Compound  Symmetry  System  Theory  Remark  ΔE_f [eV]
NbW2Mo2C5  P3m1  neutral C vacancy (VC) (next to 6 Mo), 40-atom cell, from the pure elements  r2SCAN  -  2.14
alpha-SnO  -  neutral Sn vacancy (VSn), 32-atom cell, O-rich  PBE+D3(BJ)  -  -0.58
antifluorite Mg2Ge  Fm-3m  neutral Mg vacancy, 24-atom cell, Mg-rich  PBE  doubtful: it includes the strain energy of another functional's geometry  1.48
MoReS4  -  neutral S vacancy (next to 2 Mo and 1 Re) in a sheet, 36-atom cell, from the pure elements  PBEsol  -  1.30
zircon-type HfSiO4  -  neutral Si-on-Hf antisite defect (SiHf), 36-atom cell, from the pure elements  PBE  doubtful  6.74
Ge3N4  P31c  neutral interstitial O (O_i), 28-atom cell, N-rich  PBEsol  doubtful: it includes the strain energy of another functional's geometry  1.09
Sc2In  P63/mmc  neutral In vacancy, 36-atom cell, Sc-rich  LDA  doubtful: it includes the strain energy of another functional's geometry  1.56
β-Ag2Te  P2_1/c  neutral Ag vacancy (VAg) (10-fold site), 24-atom cell, Te-rich  PBEsol  -  0.23
MoWSSe3  P3m1  neutral Se vacancy (site 3 of 3), 24-atom cell, from the pure elements  optB88-vdW  doubtful: it includes the strain energy of another functional's geometry  2.53
LaScNb2O8  I-4  neutral interstitial Cu (Cu_i), 24-atom cell, from the pure elements  SevenNet-0+D3(BJ) (machine-learned potential)  -  3.51
chalcopyrite MgSiAs2  I-42d  neutral Li interstitial, 32-atom cell, from the pure elements  r2SCAN  doubtful: it includes the strain energy of another functional's geometry  0.54
TaWCN  Pmm2  neutral Ta vacancy (VTa), 32-atom cell, from the pure elements  PBE  -  5.40
Li2TaNbO6  R3  neutral Nb vacancy (VNb), 40-atom cell, from the pure elements  PBEsol  doubtful: it includes the strain energy of another functional's geometry  17.69
MoWS4  P-6m2  neutral S vacancy (VS) (next to 3 W), under -1% of biaxial strain in the (0001) plane, 24-atom cell, from the pure elements  rev-vdW-DF2  -  3.14
TaNbGa6  C2/m  neutral interstitial H (H_i), 24-atom cell, from the pure elements  r2SCAN  doubtful: it includes the strain energy of another functional's geometry  1.17
IrPtSi2  P21/m  neutral Si-on-Ir antisite, 32-atom cell, from the pure elements  PBEsol  -  2.91
Ta2O5  Cmmm  neutral O vacancy (site 1 of 3), 28-atom cell, Ta-rich  PBEsol  -  1.83
B3N2P  Cm  neutral B vacancy (site 1 of 6), 36-atom cell, from the pure elements  PBE  doubtful: it includes the strain energy of another functional's geometry  -0.61
AlBNP  P-6m2  neutral B-on-P antisite, 48-atom cell, from the pure elements  LDA  doubtful: it includes the strain energy of another functional's geometry  2.50
SnSi3Ge4  Amm2  neutral native Si interstitial (Si_i), 32-atom cell, from the pure elements  BLYP  doubtful: it includes the strain energy of another functional's geometry  4.19
In2TeSe  P1  neutral Te vacancy (VTe) (site 2 of 4), 32-atom cell, from the pure elements  LDA  doubtful: it includes the strain energy of another functional's geometry  1.50
Pd2BiSb  P-6m2  neutral native Sb interstitial (Sb_i), 32-atom cell, from the pure elements  PET-OMat-S (machine-learned potential)  -  1.44
NbP  I4_1md  neutral Nb vacancy (VNb), 36-atom cell, P-rich  PBEsol  doubtful  2.61
Sn3SeTe2  P-3m1  neutral native Te interstitial (Te_i), 24-atom cell, from the pure elements  SevenNet-l3i5 (machine-learned potential)  -  1.85